DFT results

## W₄Ni₃ [Cm, No. 8], (010) facet, 4.0 Å thick film
WC results
remark: doubtful: the cell's symmetry or starting geometry may have kept it from a lower structure
DOS near EF (about ±0.2 eV): 1.321 states/eV per atom

## BaIr2GaSn [P4/nmm], (100) surface, 8.9 Å film
HSE06 results
DOS near EF (about ±0.2 eV): 0.395 states/eV per atom

## CaRh2Si2 [I4/mmm], (100) surface, 4.0 Å film
HSE06 results
remark: doubtful
DOS near EF (about ±0.2 eV): 0.435 states/eV per atom

## ScAuIn [P-6m2, No. 187], (11-20) facet, 11.6 Å thick film
r2SCAN+SOC results
DOS near EF (about ±0.2 eV): 0.811 states/eV per atom

## Pd₅Ni [P4/mmm, No. 123], (101) facet, 10.6 Å thick film
r²SCAN results
DOS near EF (about ±0.2 eV): 1.019 states/eV per atom
spin polarization near the Fermi level: -55.53 %
highest spin moment of any atom: 1.243 μ_B

## Y₂Cr₂C₃ [C2/m, No. 12], (010) facet, 5.0 Å thick film
r²SCAN results
DOS near EF (about ±0.2 eV): 0.417 states/eV per atom

## HfPtZn [Cmcm, No. 63], (100) facet, 6.5 Å thick film
PBEsol results
remark: doubtful
DOS near EF (about ±0.2 eV): 0.645 states/eV per atom

## Zr₂TiMoSe₈ [C2/m, No. 12], two-dimensional structure, 2-layer
OFR2 results
DOS near EF (about ±0.2 eV): 0.522 states/eV per atom

## ScZrSe [P4/nmm, No. 129], (101) facet, 10.4 Å thick film
PBEsol results
DOS near EF (about ±0.2 eV): 1.011 states/eV per atom

## Hf₂PdSi₂ [Immm, No. 71], (100) facet, 5.7 Å thick film
PBEsol results
DOS near EF (about ±0.2 eV): 0.649 states/eV per atom

## BaPtIn2 [Cmcm]
HSE06 results
DOS near EF (about ±0.2 eV): 0.353 states/eV per atom

## HfTiN₂ [P-3m1, No. 164], (10-10) facet, 8.9 Å thick film
r²SCAN results
DOS near EF (about ±0.2 eV): 0.343 states/eV per atom